Calculated properties

transition-state theory on r2SCAN+rVV10 run on amorphous SiO2 surface with an OH density of 4.1 nm⁻², reaction MoF6 → MoF5* + F* at a full inhibitor layer of trimethoxy(propyl)silane (bound by Si(nPr)(OMe)3 + H* → SiC5H13O2* + CH4O; 2.8 per nm²), less one molecule per cell,, 10 Pa gas pressure, 1.45 nm² cell (remark: not checked against measurements; a product has no bond to the surface, and might desorb; an unconfirmed saddle; one patch of a glass that a learned potential made; the product can fall back, so it assumes a further step that takes 1 s; the slab has a lower form; with estimated vibrations) finished: base-10 logarithm of the per-site net rate in s⁻¹ at 250 °C, assuming no competing reactions = -2.5, base-10 logarithm of the per-site net rate in s⁻¹ at 400 °C, assuming no competing reactions = -4.0, base-10 logarithm of the per-site net rate in s⁻¹ at 550 °C, assuming no competing reactions = -5.7